First-principles data

Compound  Symmetry  System  Method  Shortest N-Rh distance [Å]
Rh  Fm-3m, #225  Cu-N pair (Cu on Rh's site and interstitial N), 108-site cell, d_pair = 2.03 Å, 4 host neighbors in common, CN(N–Rh) = 5  r2SCAN meta-GGA  1.97